Simulation summary

rev-vdW-DF2 run on Hf4CN2 (I-4m2, no. 119), boron substitutional on nitrogen (site 1 of 2), 1 in every 10 substituted finished: DOS within ~0.4 eV of EF = 0.468 states/eV per atom
mBEEF run on La2BiO2 (I4/mmm, no. 139), scandium substitutional on lanthanum, 1 in every 10 substituted finished: DOS within ~0.4 eV of EF = 0.166 states/eV per atom
r2SCAN+SOC run on ordered Ta0.25Nb0.75Pd2 (Immm, no. 71) finished: DOS within ~0.4 eV of EF = 0.572 states/eV per atom
SG4 run on ZrCuGe2 (P4/nmm, no. 129) finished: DOS within ~0.4 eV of EF = 0.382 states/eV per atom